amorphous InGaZnO4 with a low mass density of 4.75 g cm⁻³, Ga atom (bonded to 4 O at 1.81 to 1.91 Å) (the 2nd highest in coupling of 3 such), defect-free, quenched sample 6; r2SCAN with semicore states (remark: such values missed their lab check; a learned potential made the glass; the sign means little, as η is near 1); quadrupole interaction constant C_Q of the ⁷¹Ga nucleus: -16.4 MHz